Computed values

## gas-phase SiH2Cl2 activation by CuI through oxidative addition to yield CuH(SiHCl2)I
r²SCAN-D4 on a saddle from the learned potential OrbMol-v2 results
remark: not checked against measurements; DFT didn't confirm this saddle
transition-state electronic energy relative to the separated reactants (triplet path): 188.4 kJ/mol

## vapor-phase conversion of InF3 to In(N(CH3)2)F2 by ligand exchange with SiH3N(CH3)2 (byproduct SiH3F)
r²SCAN-D4 on a saddle from the learned potential OrbMol-v2 results
remark: not checked against measurements; DFT didn't confirm this saddle
singlet transition-state energy without ZPE relative to the free reactants: -100.2 kJ/mol

## homogeneous gas reaction MoO2I2 + CH3OH → Mo(OHCH2O)(OH)I2 (addition route)
ωB97M-V on a saddle from the learned potential OrbMol-v2 results
remark: not checked against measurements; DFT didn't confirm this saddle
singlet transition-state energy without ZPE relative to the free reactants: 240.1 kJ/mol

## the gas-phase oxidative addition Cu(acac) + H2 → CuH2(acac), acac: acetylacetonate
PBE0-D3(BJ) on a saddle from the learned potential OrbMol-v2 results
remark: not checked against measurements; DFT didn't confirm this saddle
transition-state electronic energy relative to the separated reactants (triplet path, step 1 of 2): 227.6 kJ/mol
transition-state electronic energy relative to the separated reactants (triplet path, step 2 of 2): 279.7 kJ/mol